{"formula": "low-density a-InGaZnO4 (ρ = 5.24 g/cm³)", "case": "O atom (bonded to 1 In and 2 Ga; 3.96 Å from the defect) at an O vacancy holding two H (charge +2; as one H on metal and a hydroxyl; the missing O was bonded to 2 Ga and 1 Zn; nearest metals Ga at 1.9 Å, Ga at 1.9 Å, Zn at 2.6 Å, In at 3.6 Å and Ga at 3.8 Å)", "xc": "DFT-r2SCAN", "remark": "such values missed their lab check; a learned potential made the glass", "C_Q(¹⁷O) [MHz]": 5.48, "EFG asymmetry parameter η": 0.40}